First-principles data

diamond cubic silicon, Au–F complex (Au_Si–F_i), total spin moment of 2 μB in the 0 charge state and 1 μB in the -1 charge state; r²SCAN (remark: it has rearranged away from the named sites; the spin is unsure; this method missed its lab check); transition level ε(0/1-) measured from the VBM 0.67 eV; transition level ε(0/1-) measured down from the CBM 0.11 eV
Si2ON2 in Cmc21, Cd on Si's site; r2SCAN with HSE06 band edges + a polaron self-interaction correction (remark: the host's gap may be too narrow; the carriers probably lie mostly on the host's atoms); transition level ε(1-/2-) measured from the VBM 2.56 eV; transition level ε(1-/2-) measured down from the CBM 4.06 eV
tetragonal rutile tin dioxide, W incorporated on the Sn sublattice; DD-RSH-CAM (remark: spin-orbit coupling matters here, and is left out; less sure for a partly filled d or f shell; the host's gap may be too wide); transition level ε(2+/1+) measured from the VBM 2.74 eV; transition level ε(2+/1+) measured down from the CBM 1.40 eV
polar orthorhombic zirconia, As interstitial; HSE06 (remark: a lower state may be missing; the guest may have taken a host atom's site; the host's gap may be too narrow; this method missed its lab check); transition level ε(1+/3-) measured from the VBM 3.69 eV; transition level ε(1+/3-) measured down from the CBM 1.84 eV